r2SCAN run on Pd2PtGe (Pnma) finished: average volume per atom = 15.2 Å3/atom
HSE06 run on strontium magnesium antimonide Sr₂MgSb₂ (P4₂/mcm) finished: calculated VBM–CBM gap = 0.83 eV
r2SCAN+rVV10 run on K₂Zn(N₃)N (I4/m) finished: density ρ = 2.35 g/cm³, decomposition energy ΔEd (compound minus competing phases) = 143 meV/atom, crystal binding energy relative to isolated atoms = 3.34 eV per atom
HSE06+D3 run on CsRbLiGaAs₂ (Pbcm) finished: calculated VBM–CBM gap = 1.75 eV
r2SCAN+rVV10 run on ScSBr (Pmmn) finished: K0 = 29 GPa
r2SCAN+U+rVV10 run on copper technetium oxide CuTcO₄ (Pna2₁) finished: magnetization M = 0.00 Bohr magnetons per atom
r2SCAN+U+rVV10 run on lanthanum cobalt hafnium oxide La₂CoHfO₆ (P2₁/c) finished: K0 = 164 GPa
r2SCAN+rVV10 run on cesium tantalum telluride CsTa₉Te₁₆ (P3̄m1) finished: maximum local magnetic moment = 0.96 Bohr magnetons, volume magnetization μ0M = 0.00 T, magnitude of the spin polarization at the Fermi level = 0.00 %, magnetic energy difference ΔE = E_other − EFM (lowest-energy other order) = -33 meV per magnetic atom
r2SCAN run on Mg₂InIrTeO₈ (C2) finished: heat of formation = -1.73 eV per atom
r2SCAN run on mercury beryllium telluride HgBe₇Te₈ (P1) finished: average volume per atom = 24.0 Å3/atom
r2SCAN run on silver tin phosphide Ag₃Sn₅P₆ (I4̄3m), (100) surface finished: VBM depth below vacuum = 4.48 eV
HSE06 run on lithium zinc gallium oxide LiZn₂GaO₄ (I4̄) finished: calculated VBM–CBM gap = 3.61 eV
r2SCAN run on CdZn₃(NH₂)₂F₆(100) surface (Pmn2₁) finished: VBM depth below vacuum = 6.47 eV
RPBE run on Co8Ir15Zn9 (P3m1), (0001) surface, slab: large finished: E_ads(N) from RPBE = -0.77 eV, E_ads(O) from RPBE = 0.14 eV, RPBE adsorption energy difference E_ads(N) − E_ads(O) = -0.91 eV
r2SCAN run on Si₄B₄O₇N₄H₂ (Pm) finished: average volume per atom = 14.1 Å3/atom
r2SCAN run on K₂Gd₄MgHf₂O₁₂ (C2/c) finished: average volume per atom = 14.3 Å3/atom